Simulation summary

Within DFT (PBE), Cl on the C site (site 2 of 2) in Zr₂CN (P-3m1, trigonal) (1 in 9) is found to have a density of states within about 0.4 eV of the Fermi level of 0.285 states/eV per atom.